When CePt in No. 63 is calculated with GGA-PBEsol, the net magnetic moment μ is 0.19 Bohr magnetons per atom.
When C10H10FeN4O10 in P-1 is calculated with rev-vdW-DF2+SOC, the net magnetic moment μ is 0.11 Bohr magnetons per atom.
When HfPdMn in No. 107 is calculated with PBEsol+SOC, the net magnetic moment μ is 0.00 Bohr magnetons per atom.
When MgMn₂Sn₂O₅ in No. 8 is calculated with r²SCAN (remark: not the ground state), the net magnetic moment μ is 1.00 Bohr magnetons per atom.